Computed values

gaseous IrH(CO)4, name: tetracarbonylhydridoiridium
functional: ωB97M-V//ωB97X-D3(BJ)
E(cation, optimized) − E(cation, neutral geometry): -1.07 eV

gaseous MoCpH(CO), name: carbonyl(cyclopentadienyl)hydridomolybdenum
functional: ωB97M-V//ωB97X-D3(BJ)
E(cation, optimized) − E(cation, neutral geometry): -0.24 eV